Calculated properties

rev-vdW-DF2 on r2SCAN+rVV10 geometries gives one W atom on free-standing graphene with a four-atom vacancy (one C plus its three nearest neighbours removed) whose 6 rim atoms each carry one H (remark: not checked against measurements; a trap on the path costs more to leave; leaving the opening costs more) a barrier to pass through the sheet from where it lands of 0.71 eV. CCSD(T)//ωB97X-D3(BJ) predicts that the gas-phase dissociative ionization e⁻ + TeCl(NEtMe) → TeCl + NEtMe⁺ (rearranged) + 2 e⁻ (remark: not checked against measurements) has a thermochemical threshold energy at 0 K of 7.24 eV.